DFT results

DFT-PBEsol gives CdAs<sub>2</sub>PbO<sub>6</sub> (R3) an ε<sub>s</sub> of 9.6.